First-principles data

Ir(111) with adsorbed WCl5 and no other surface species or termination layer, 0.98 intact molecules per nm²
functional: rev-vdW-DF2
remark: the same calculation in r2SCAN+rVV10 missed its lab check
adsorption energy (negative if bound): -3.37 eV

amorphous Al2O3 with 7.2 OH/nm², reaction [C2H5O]* + MoO2Cl2 → Cl* + [C2H5O]MoO2Cl at a full inhibitor layer of ethanol (bound by EtOH + OH* → C2H5O* + H2O; 5.4 per nm²), less one molecule per cell,, at a gas pressure of 10 Pa, in a 1.11 nm² simulation cell
functional: transition-state theory on optB88-vdW//r2SCAN+rVV10
remark: not checked against measurements; one patch of a glass that a learned potential made; the slab has a lower form; with estimated vibrations
log10 of the net rate per site in s⁻¹, ignoring competing reactions (250 °C): 3.8
log10 of the net rate per site in s⁻¹, ignoring competing reactions (400 °C): 2.8
log10 of the net rate per site in s⁻¹, ignoring competing reactions (550 °C): 2.1

cubic RuAl (ruthenium aluminide) in Pm-3m, vacancy-mediated Pt diffusion, substitutional on the Ru site, paired with V_Ru
functional: r2SCAN
Bader charge of Pt (in the lowest state): -2.40 e
magnetic moment of Pt (in the lowest state): 0.0 μB
relaxation volume (in the lowest state): -0.6 Å³
shortest Pt-Al distance (in the lowest state): 2.62 Å
shortest Pt-Ru distance (in the lowest state): 2.95 Å

Rh(hfac)(CO) adsorbed on Rh(111), hfac: hexafluoroacetylacetonate
functional: r2SCAN+rVV10//rev-vdW-DF2
remark: the same calculation in rev-vdW-DF2 missed its lab check; the slab's lower magnetic state isn't used
formation energy (against Rh(s), CH4(g), H2O(g), HF(g) and H2(g)): 10.59 eV

gaseous Ru(allyl)Cl(CO)3, name: (allyl)tricarbonylchlororuthenium
functional: ωB97X-D3(BJ)
largest C-Ru-Cl angle: 176 degrees
smallest C-Ru-allyl angle: 94 degrees
largest C-Ru-allyl angle: 130 degrees
Cl-Ru-allyl angle: 90 degrees

cubic NiSi2 (nickel disilicide) in Fm-3m, freestanding 0.62 nm thick membrane with (111) surface orientation, made, 6-atomic-layer slab, both surfaces Si-terminated, unrelaxed spacing of 0.78 Å to the subsurface Ni layer, ordered H adlayer (8 atoms/nm²) on the top surface, T = 300 K, transport along [1-21]
functional: PBEsol on rescaled r2SCAN geometries
remark: not checked against measurements
ballistic conductance per width: 4.98 G₀/nm
ballistic conductance per cross-sectional area: 0.620 ×10¹⁵ S/m²
ratio to the bulk's ballistic conductance per area: 1.02
ratio to the bulk's conductivity (at the same constant relaxation time): 0.793
share of the ballistic conductance in the majority spin channel: 41 %

BH3 adsorbed on bare TiSi2(001), Strukturbericht type C54, 0.64 intact molecules per nm²
functional: r2SCAN+rVV10
remark: not checked against measurements; the thin slab distorts; the surface is metastable, as it has a lower form; a bond of the surface opens
adsorption energy (against half a free B2H6 molecule): -1.21 eV

TiN(100) surface carrying 22.4 adsorbed hydrogen atoms per nm², with no adsorbates beforehand, reaction 1/2 H2(g) → H(surface), 0.71 nm^2 surface supercell
functional: r2SCAN+rVV10
remark: not checked against measurements; a rebuilt layer, which a real surface needn't reach
mean reaction energy (from zero up to this coverage): 0.03 eV
mean reaction energy (from 16.8 per nm² up to this coverage): 0.11 eV

bare Pt(111), Cl atom (in Cl3Hf; bonded to Hf; one of 2 alike) of the adsorbed product of the step HfCl4 → HfCl3* + Cl*, coverage 0.94 per nm²
functional: r2SCAN on r2SCAN+rVV10 geometries
remark: the program warned about the relaxation's electronic state; the product may have lower forms
Bader charge of Cl (ground state): -0.59 e
Bader charge of Cl (with the core hole, counting its charge): 0.06 e
adsorbate's gain of Bader electrons with the core hole (which overstates the charge transfer): 0.52

InMe3 adsorbed on chlorinated rutile TiO2(110), with 2.6 terminal Cl and 2.6 bridging Cl per nm², coverage 0.87 per nm², reacted: split into InCH3 (on Cl and O) and C2H6 (unbound), 2 In-C bonds opened and 1 C-C bond formed
functional: rev-vdW-DF2//r2SCAN+rVV10
remark: not checked against measurements; depends on the slab's thickness; other products may be lower
reactive adsorption energy from the gas (negative if exothermic): -2.90 eV

one Cu atom adsorbed on two Ti monolayers grown pseudomorphically on Ta(110)
functional: RPBE
remark: the same calculation in r2SCAN+rVV10 missed its lab check on metal adatoms; the added element's arrangement is assumed
adsorption energy from the free atom (negative if bound): -3.108 eV

acetone adsorbed on α-quartz SiO2(0001) with 9.7 geminal silanols per nm², 0.70 intact molecules per nm²
functional: r2SCAN+rVV10
deformation energy of the surface: 0.27 eV
deformation energy of the adsorbate: 0.02 eV
interaction energy of the deformed adsorbate and surface: -0.88 eV
nonlocal dispersion term of the adsorption energy: -0.20 eV

hexagonal GaN (gallium nitride) in P6_3mc, wurtzite phase, under pure shear stress on the (0001) plane in the [2-1-10] direction
functional: r2SCAN
lowest phonon frequency (over a small supercell's wavevectors without the translations, negative if imaginary, at 28% shear strain): 2.04 THz

formation of Sn(N(CH3)2)Cl3 and SiH3Cl from SnCl4 and SiH3N(CH3)2 by gas-phase ligand exchange
functional: ωB97X-D3(BJ)
Sn-Cl distance (reacting bond in the first reactant): 2.28 Å
Sn-Cl Mayer bond order (reacting bond in the first reactant): 1.04
Hirshfeld charge on the Sn in the first reactant: 0.56 e
Si-N distance (reacting bond in the second reactant): 1.72 Å
Si-N Mayer bond order (reacting bond in the second reactant): 1.11
Hirshfeld charge on the Si in the second reactant: 0.34 e

S at the Ir/TiN coincidence phase boundary with (111) planes facing each other and Ti-terminated TiN, most open Ir site, solute density 1/1.02 nm⁻², coincidence cell 16:13, twist 13.9°, ε(TiN) = 0.8%, 0.8%
functional: r2SCAN
remark: not checked against measurements; an idealized interface, with no sites tried inside the TiN
segregation energy from a substitutional site in bulk Ir (negative if bound): -0.72 eV

cubic RhAl (rhodium aluminide) in Pm-3m, V_{Al}
functional: PBEsol
remark: the same calculation in r2SCAN missed its lab check on diffusion in compounds
effective formation energy (stoichiometric crystal at 300 °C): 0.93 eV

Si3N4/GaN (polar faces), N atom (bonded to 1 H at 1.02 Å and 2 Si at 1.74 to 1.75 Å; 2.1 Å from the defect's centre; 2.0 Å into the amorphous Si3N4 from the interface at the Ga face (0001) of GaN) at an N vacancy (charge +1; 3.7 Å into the amorphous Si3N4 from the interface at the Ga face (0001) of GaN) in a stack
functional: HSE06 ΔSCF
remark: atoms' shifts narrowly missed their lab check; one small model of the interface; includes a wider rearrangement of the stack; includes this model's interface dipole
core-level N 1s binding-energy shift (relative to the mean line inside the GaN without the defect): 0.88 eV

oxygen vacancy with incorporated nitrogen near the interface between amorphous Al2O3 and the amorphous In3GaZn2O8 beneath it, distance from interface 1 into the amorphous In3GaZn2O8: 2.6 Å
functional: HSE06
remark: one site in one model; this method missed its lab check
isotropic N-14 hyperfine coupling of the atom with the most spin (charge state +2): 37.8 MHz

amorphous In-Ga-Zn-O (In:Ga:Zn = 1:3:6)
functional: HSE06
remark: a learned potential made the glass
share of the highest filled state on In: 1 %
share of the highest filled state on Ga: 1 %
share of the highest filled state on Zn: 18 %
share of the highest filled state on O: 80 %

wurtzite AlN in P63mc, interstitial H next to interstitial H, charge 0, C3v symmetry, atom: one of the defect's two H, with 1 H as neighbours
functional: r2SCAN
single-atom (Einstein) wavenumber (stiffest axis, with all other atoms held): 3136 cm-1
single-atom (Einstein) wavenumber (middle axis, with all other atoms held): 745 cm-1
single-atom (Einstein) wavenumber (softest axis, with all other atoms held): 741 cm-1

Ga-doped SiGe (F-43m, 2.2×10²⁰ cm⁻³, 0.926% of Si sites substituted), ordered alloy, periodically repeated neutral dopants, lattice constants fixed at the undoped r2SCAN values, no SOC
functional: TASK on r2SCAN geometries
remark: not checked against measurements
dopant scattering potential for holes (rms matrix element times cell volume, between states 0.38 Å⁻¹ apart and 0.14 eV from the band edge): 100 eV Å³

adsorbed OH species on the N-terminated (10-11) facet of ε-phase TaN
functional: rev-vdW-DF2
shortest bond from adsorbate O to surface Ta: 2.09 Å
O-H bond length within the adsorbate: 0.98 Å

monoclinic HfZrO4 (HZO) in Pc, W_{Hf}, net magnetization 0 μB (q = +2), 1 μB (q = +1)
functional: HSE06
remark: such values missed their lab check
relaxation energy (charge +2, from the geometry of charge +1): 0.96 eV
Huang Rhys factor (charge +2, from the geometry of charge +1): 20
effective phonon energy (charge +2, along the +2/+1 configuration coordinate): 41 meV
relaxation energy (charge +1, from the geometry of charge +2): 0.96 eV
Huang Rhys factor (charge +1, from the geometry of charge +2): 20
effective phonon energy (charge +1, along the +2/+1 configuration coordinate): 40 meV

Zn-O cleavage step in wet etching of In, Ga, Zn or Sn oxide (e.g. IGZO or ITO) with aqueous HCl (cluster model Zn(OH)(H2O)2-OGa(OH)2(H2O)), with 3 extra waters treated explicitly, 1 mol L⁻¹ preassembled etchant, metal first coordinates the incoming group
functional: LC-ωPBE-D3(BJ)/SMD//B3LYP-D4
remark: this method missed its lab check; the metal has fewer neighbors than in many solids, so may react far more easily than its film; the metal may hold too few waters; ωB97M-V's barriers on metals are below measured ones; forms with a further bridge, which can be much lower, were left out
Gibbs energy barrier at 25 °C (largest rise from the reactants or any minimum reached first): 27.9 kJ/mol
log10 of the Eyring rate per bond in s⁻¹ (25 °C, 1 mol/L of preassociated etchant): 7.9

tetragonal intermetallic SrAu2Al2 in P4/nmm, geometry optimized at the r²SCAN level
functional: HSE06 + Boltzmann transport with a constant relaxation time
remark: the same calculation in r2SCAN missed its lab check on Hall coefficients for a constant mean free path; the mean Hall coefficient's sign depends on the scattering that is assumed; so anisotropic that a polycrystal's value can lie far from the mean
ordinary weak-field Hall coefficient at 295 K (negative if electron-like) (field along a): -1.70 ×10⁻¹⁰ m³/C
ordinary weak-field Hall coefficient at 295 K (negative if electron-like) (field along c): -0.183 ×10⁻¹⁰ m³/C
ordinary weak-field Hall coefficient at 295 K (negative if electron-like) (averaged over directions): -1.19 ×10⁻¹⁰ m³/C

O2_S defect in free-standing single-layer 2H-MoS2
functional: r2SCAN+rVV10
most stable charge with Fermi level in mid gap: 0.00 e

nitrogen-on-oxygen substitutional defect in amorphous indium-gallium-zinc oxide (In:Ga:Zn molar ratio of 2:2:1), mean over sites, EF = E_CBM, vs. ½N2 and ½O2
functional: r2SCAN
remark: a learned potential made the glass; not checked against measurements, and a related check on crystals missed; a single hole may be bound too weakly
formation energy (charge 0): 4.63 eV

Si (silicon), N_{i}–Ge_{Si} center, charge 0, spin 1/2, about Cs symmetry, nucleus: N with 3 Si at 1.73 to 1.77 Å, part of the defect, 1.73 Å from the atom with the most spin
functional: DD-PBE0 on HSE06 geometries
remark: rough, as it's sensitive to the k-mesh
isotropic ¹⁴N hyperfine coupling a: 4.79 MHz
axial ¹⁴N hyperfine coupling b (A∥ = a + 2b): 0.90 MHz

interstitial H near the interface of h-BN on monolayer MoS2, 3.6 Å into the h-BN from interface 2, bonded to 1 N at charge +1, bonded to 2 B at charge -1
functional: r2SCAN+rVV10
remark: one site in one model; a metastable level in HSE06; not converged with the cell's size; the same calculation in HSE06 missed its lab check
transition level above valence band of monolayer MoS2 (0/-1): 1.56 eV

GeAsSe in Pnna, interstitial Co
functional: r2SCAN+rVV10 with HSE06 band edges
remark: a lower state may be missing; a charge may not be stable; such peaks were too low in GaN
emission peak if radiative (hole capture at charge 0): 0.64 eV

gas-phase reaction AsH2(OEt) → AsH + EtOH
functional: CCSD(T)//PBE0-D3(BJ)
remark: not checked against measurements; the products need a change of spin
activation enthalpy at 298 K (one step): 208.5 kJ/mol

4H-SiC(0001) with all other sites capped by H, reaction N2(g) → N2* (addition to dangling bonds; one N atom bonds to each site) at two neighbouring top atoms (bare Si and bare Si), periodic surface cell, 0.98 nm²
functional: r2SCAN+rVV10
remark: not checked against measurements; its electronic state is in doubt
adsorption energy before reaction (negative if bound): -0.08 eV
reaction energy (from the separated reactants to the product): -0.63 eV